chlorinated rutile TiO2(110), with 2.6 terminal Cl and 2.6 bridging Cl per nm², recoil ejection of Cl from the surface, one trajectory with 4.646 eV imparted along the outward normal to the topmost atom, Cl, held to the surface by 1 Cl-Ti bond, 1.15 nm² surface cell at 0 K
functional: r2SCAN molecular dynamics
outward normal displacement of Cl at t = 10.49 fs: 0.51 Å
outward normal displacement of Cl at t = 23.58 fs: 1.04 Å
outward normal displacement of Cl at t = 40.05 fs: 1.56 Å
outward normal displacement of Cl at t = 58.05 fs: 2.02 Å
outward normal displacement of Cl at t = 82.05 fs: 2.51 Å